Simulation summary

| formula | space group | case | functional | calculated electronic band gap [eV] |
|---|---|---|---|---|
| cubic ThPdSn intermetallic | F-43m | (110) surface plane, 7.1 Å thick film | hybrid DFT (HSE06) | 0.00 |
| tetragonal MgIn3 intermetallic | I4/mmm | (100) surface plane, 11.5 Å thick film | DFT (r2SCAN) | 0.00 |